Computed values

At the ωB97M-V//ωB97X-D3(BJ) level, the gas-phase dissociative ionization e⁻ + ZnEt2(NMe3) → ZnEt2⁺ + NMe3 + 2 e⁻ (remark: not checked against measurements) shows a thermochemical reaction threshold ΔE(0 K) of 8.64 eV.

At the B2GP-PLYP-D3(BJ)//ωB97X-D3(BJ) level, gas-phase dissociative attachment (e + Ir(SiH3)(CO)4 → CO + Ir(SiH3)(CO)3⁻) (remark: not checked against measurements) shows a thermochemical reaction threshold ΔE(0 K) of -0.74 eV.

According to r2SCAN-D4//ωB97X-D3(BJ), the gas-phase dissociative ionization e⁻ + nBuSH → CH3CH2CH2CHSH + H⁺ + 2 e⁻ (parent molecule: 1-butanethiol) (remark: not checked against measurements) has a thermochemical reaction threshold ΔE(0 K) of 17.33 eV.

According to PBE0-D3(BJ)//ωB97X-D3(BJ), the gas-phase EI fragmentation RhO2 + e⁻ → [RhO]⁺ + O + 2e⁻ (remark: not checked against measurements) has a thermochemical reaction threshold ΔE(0 K) of 12.66 eV.

According to B2GP-PLYP-D3(BJ)//ωB97X-D3(BJ), the gas-phase dissociative electron attachment e⁻ + SnHI2 → SnI2 + H⁻ (remark: not checked against measurements) has a thermochemical reaction threshold ΔE(0 K) of 0.55 eV.

At the PBE0-D3(BJ)//ωB97X-D3(BJ) level, the OH⁺ + BCl + 2e⁻ fragmentation channel of gas-phase BCl(OH) under electron impact (remark: not checked against measurements) shows a thermochemical reaction threshold ΔE(0 K) of 17.78 eV.

At the B2GP-PLYP-D3(BJ)//ωB97X-D3(BJ) level, the gas-phase dissociative electron attachment e⁻ + GeMe3(SiH3) → GeMe2(SiH3)⁻ + CH3 (remark: not checked against measurements) shows a thermochemical reaction threshold ΔE(0 K) of 1.69 eV.

At the r2SCAN-D4//ωB97X-D3(BJ) level, the GeH3⁺ + HfCl3 + 2e⁻ fragmentation channel of gas-phase Hf(GeH3)Cl3 under electron impact (remark: not checked against measurements) shows a thermochemical reaction threshold ΔE(0 K) of 10.70 eV.

At the r2SCAN-D4//ωB97X-D3(BJ) level, electron-impact dissociative attachment of SiF(NH2)2 gas forming Si(NH2)2 and F⁻ (remark: not checked against measurements) shows a thermochemical reaction threshold ΔE(0 K) of 1.50 eV.

According to r2SCAN-D4//ωB97X-D3(BJ), the gas-phase ion-pair formation e⁻ + SiH3(CH2tBu) → SiH2(CH2tBu)⁺ + H⁻ + e⁻ (remark: not checked against measurements) has a thermochemical reaction threshold ΔE(0 K) of 9.88 eV.

According to r2SCAN-D4//ωB97X-D3(BJ), the gas-phase dissociative ionization e⁻ + SiI(NMe2) → Si(NMe2) + I⁺ + 2 e⁻ (remark: not checked against measurements) has a thermochemical reaction threshold ΔE(0 K) of 13.38 eV.

According to B2GP-PLYP-D3(BJ)//ωB97X-D3(BJ), the gas-phase dissociative ionization e⁻ + GeMe3(OAc) → GeMe2(OAc)⁺ + CH3 + 2 e⁻ (remark: not checked against measurements) has a thermochemical reaction threshold ΔE(0 K) of 9.11 eV.

At the r2SCAN-D4//ωB97X-D3(BJ) level, the gas-phase dissociative electron attachment e⁻ + Ni(OH)(acac) → Ni(acac)⁻ + OH (acac: acetylacetonato) (remark: not checked against measurements) shows a thermochemical reaction threshold ΔE(0 K) of 3.19 eV.

At the ωB97M-V//ωB97X-D3(BJ) level, the gas-phase dissociative electron attachment e⁻ + Ta(NtBu)(NMe2) → Ta(NMe2) + NtBu⁻ (remark: not checked against measurements) shows a thermochemical reaction threshold ΔE(0 K) of 5.49 eV.

At the B2GP-PLYP-D3(BJ)//ωB97X-D3(BJ) level, the C⁺ + N + 2e⁻ channel in the electron ionization of gas-phase CN (parent molecule: cyano radical) (remark: not checked against measurements) shows a thermochemical reaction threshold ΔE(0 K) of 18.78 eV.

At the r2SCAN-D4//ωB97X-D3(BJ) level, the electron-impact fragmentation of FeCl3 gas into the cation FeCl2⁺ and the atomic anion Cl⁻ (remark: not checked against measurements) shows a thermochemical reaction threshold ΔE(0 K) of 8.97 eV.

According to ωB97M-V//ωB97X-D3(BJ), electron-impact dissociative attachment of SiBrI gas forming SiBr and I⁻ (remark: not checked against measurements) has a thermochemical reaction threshold ΔE(0 K) of -0.05 eV.

According to PBE0-D3(BJ)//ωB97X-D3(BJ), the gas-phase dissociative ionization e⁻ + MoCp(allyl)(CO) → MoCp(CO) + allyl⁺ + 2 e⁻ (remark: not checked against measurements; a ground state's spin is unsure) has a thermochemical reaction threshold ΔE(0 K) of 11.49 eV.

According to r2SCAN-D4//ωB97X-D3(BJ), the gas-phase dissociative ionization e⁻ + BH2Et → BH2 + C2H5⁺ + 2 e⁻ (remark: not checked against measurements) has a thermochemical reaction threshold ΔE(0 K) of 12.31 eV.

According to B2GP-PLYP-D3(BJ)//ωB97X-D3(BJ), the gas-phase dissociative ionization e⁻ + Ir(EtCp)(C2H4) → Ir(C2H4) + EtCp⁺ + 2 e⁻ (remark: not checked against measurements; a ground state's spin is unsure) has a thermochemical reaction threshold ΔE(0 K) of 12.00 eV.

According to PBE0-D3(BJ)//ωB97X-D3(BJ), the gas-phase dissociative electron attachment e⁻ + GeCl3(Me-amd) → GeCl2(Me-amd)⁻ (rearranged) + Cl (Me-amd: N,N'-dimethylacetamidinato) (remark: not checked against measurements) has a thermochemical reaction threshold ΔE(0 K) of 0.82 eV.

According to ωB97M-V//ωB97X-D3(BJ), electron-impact dissociative attachment of IrH2F gas forming IrHF and H⁻ (remark: not checked against measurements; a ground state's spin is unsure) has a thermochemical reaction threshold ΔE(0 K) of 2.33 eV.

According to ωB97M-V//ωB97X-D3(BJ), the electron-impact fragmentation of YHCl2 gas into the cation YCl2⁺ and the atomic anion H⁻ (remark: not checked against measurements) has a thermochemical reaction threshold ΔE(0 K) of 8.88 eV.

At the ωB97M-V//ωB97X-D3(BJ) level, the gas-phase ion-pair formation e⁻ + GaCl(OiPr) → GaCl⁻ + OiPr⁺ (rearranged) + e⁻ (remark: not checked against measurements) shows a thermochemical reaction threshold ΔE(0 K) of 6.85 eV.

At the r2SCAN-D4//ωB97X-D3(BJ) level, the gas-phase dissociative ionization e⁻ + MoMeF5 → MoF5 + CH3⁺ + 2 e⁻ (remark: not checked against measurements) shows a thermochemical reaction threshold ΔE(0 K) of 11.37 eV.

At the B2GP-PLYP-D3(BJ)//ωB97X-D3(BJ) level, the gas-phase dissociative ionization e⁻ + AuCl2 → AuCl⁺ + Cl + 2 e⁻ (remark: not checked against measurements) shows a thermochemical reaction threshold ΔE(0 K) of 12.84 eV.

At the PBE0-D3(BJ)//ωB97X-D3(BJ) level, the gas-phase ion-pair formation e⁻ + SnEtCl3 → SnCl3⁻ + C2H5⁺ + e⁻ (remark: not checked against measurements) shows a thermochemical reaction threshold ΔE(0 K) of 6.83 eV.

According to r2SCAN-D4//ωB97X-D3(BJ), the gas-phase dissociative ionization e⁻ + SiCl2(OSiMe3) → SiCl(OSiMe3) + Cl⁺ + 2 e⁻ (remark: not checked against measurements) has a thermochemical reaction threshold ΔE(0 K) of 16.13 eV.

At the r2SCAN-D4//ωB97X-D3(BJ) level, the gas-phase dissociative electron attachment e⁻ + Hf(NH2)(NMe2)3 → Hf(NMe2)3⁻ + NH2 (remark: not checked against measurements) shows a thermochemical reaction threshold ΔE(0 K) of 4.32 eV.

At the PBE0-D3(BJ)//ωB97X-D3(BJ) level, the gas-phase dissociative ionization e⁻ + SeMe(SiH3) → SeMe⁺ + SiH3 + 2 e⁻ (remark: not checked against measurements) shows a thermochemical reaction threshold ΔE(0 K) of 11.87 eV.

According to PBE0-D3(BJ)//ωB97X-D3(BJ), the gas-phase dissociative ionization e⁻ + CoH2Cl → CoHCl + H⁺ + 2 e⁻ (remark: not checked against measurements; a ground state's spin is unsure; a species has a lower, rearranged form) has a thermochemical reaction threshold ΔE(0 K) of 14.09 eV.

At the ωB97M-V//ωB97X-D3(BJ) level, the gas-phase dissociative electron attachment e⁻ + pyrazole → C3H3N2⁻ (SMILES C1=C[N]N=C1) + H (remark: not checked against measurements) shows a thermochemical reaction threshold ΔE(0 K) of 1.76 eV.